First-principles data

Task: estimate the ωB97X-D3(BJ) result for gaseous Ru(CO)(PH3)⁺ (doublet, cation of: carbonyl(phosphine)ruthenium).
Answer: zero-point energy 1.004 eV, lowest harmonic vibrational frequency 72 cm^-1 and largest harmonic wavenumber 2537 cm^-1

Task: estimate the ωB97X-D3(BJ) result for gaseous AlCl(NMe2) (name: chloro(dimethylamido)aluminium).
Answer: zero-point energy 2.297 eV

Q: What does ωB97X-D3(BJ) give for gaseous ZnMe(NMe2)⁻ (doublet, anion of: (dimethylamido)(methyl)zinc) (remark: the ion is at best metastable)?
A: The zero-point energy is 3.106 eV.

Task: estimate the ωB97X-D3(BJ) result for gaseous InHI2⁺ (doublet, cation of: hydridodiiodoindium).
Answer: zero-point energy 0.205 eV

Task: estimate the ωB97X-D3(BJ) result for gaseous SiH3(SH) (name: (sulfanyl)silane).
Answer: zero-point energy 0.940 eV, lowest harmonic vibrational frequency 194 cm^-1 and largest harmonic wavenumber 2753 cm^-1

Q: What does ωB97X-D3(BJ) give for gaseous AlCl2(OSiMe3) (name: dichloro(trimethylsiloxo)aluminium)?
A: The zero-point energy is 3.264 eV.

Task: estimate the ωB97X-D3(BJ) result for gaseous GaMeEt (name: ethyl(methyl)gallium).
Answer: zero-point energy 2.711 eV

Task: estimate the ωB97X-D3(BJ) result for gaseous IrCp2 (name: bis(cyclopentadienyl)iridium).
Answer: zero-point energy 4.555 eV

Task: estimate the ωB97X-D3(BJ) result for gaseous GaF(NH2)⁺ (singlet, cation of: amidofluorogallium).
Answer: zero-point energy 0.738 eV, lowest harmonic vibrational frequency 156 cm^-1 and largest harmonic wavenumber 3664 cm^-1

Q: What does ωB97X-D3(BJ) give for gaseous CrO2⁺ (doublet, cation of: chromium dioxide)?
A: The zero-point energy is 0.151 eV.

Q: What does ωB97X-D3(BJ) give for gaseous GaCl2(NMe2)⁺ (doublet, cation of: dichloro(dimethylamido)gallium)?
A: The zero-point energy is 2.281 eV.

Q: What does ωB97X-D3(BJ) give for gaseous TaF2Cl3⁻ (doublet, anion of: trichlorodifluorotantalum)?
A: The zero-point energy is 0.202 eV, the lowest harmonic vibrational frequency is 84 cm^-1 and the largest harmonic wavenumber is 641 cm^-1.

Task: estimate the ωB97X-D3(BJ) result for gaseous InMe2Br⁺ (doublet, cation of: bromodimethylindium).
Answer: zero-point energy 1.918 eV

Task: estimate the ωB97X-D3(BJ) result for gaseous OsBr4 (name: osmium tetrabromide) (remark: a ground state's spin is unsure).
Answer: zero-point energy 0.091 eV, lowest harmonic vibrational frequency 52 cm^-1 and largest harmonic wavenumber 306 cm^-1

Q: What does ωB97X-D3(BJ) give for gaseous InCl3(PH3)⁻ (doublet, in loosely held pieces, anion of: trichloro(phosphine)indium)?
A: The zero-point energy is 0.771 eV, the lowest harmonic vibrational frequency is 18 cm^-1 and the largest harmonic wavenumber is 2487 cm^-1.

Q: What does ωB97X-D3(BJ) give for gaseous TaI2 (name: tantalum diiodide) (remark: a ground state's spin is unsure)?
A: The zero-point energy is 0.028 eV.

Task: estimate the ωB97X-D3(BJ) result for gaseous GaMe(nBu)⁻ (singlet, anion of: butyl(methyl)gallium).
Answer: zero-point energy 4.203 eV

Q: What does ωB97X-D3(BJ) give for gaseous InMe2(OMe) (name: methoxodimethylindium)?
A: The zero-point energy is 3.062 eV.

Q: What does ωB97X-D3(BJ) give for gaseous BH2⁻ (triplet, anion of: boron dihydride) (remark: a ground state's spin is unsure)?
A: The zero-point energy is 0.372 eV.

Task: estimate the ωB97X-D3(BJ) result for gaseous OsMe3 (name: trimethylosmium).
Answer: zero-point energy 2.901 eV

Q: What does ωB97X-D3(BJ) give for gaseous TaF5(PH3)⁺ (doublet, in loosely held pieces, cation of: pentafluoro(phosphine)tantalum)?
A: The zero-point energy is 1.029 eV.

Task: estimate the ωB97X-D3(BJ) result for gaseous GaCl3(SMe2) (name: trichloro(dimethyl sulfide)gallium).
Answer: zero-point energy 2.249 eV

Task: estimate the ωB97X-D3(BJ) result for gaseous CrOCl2⁻ (quartet, anion of: dichlorooxochromium).
Answer: zero-point energy 0.132 eV

Q: What does ωB97X-D3(BJ) give for gaseous IrMe⁻ (doublet, anion of: methyliridium)?
A: The zero-point energy is 0.912 eV, the lowest harmonic vibrational frequency is 461 cm^-1 and the largest harmonic wavenumber is 2977 cm^-1.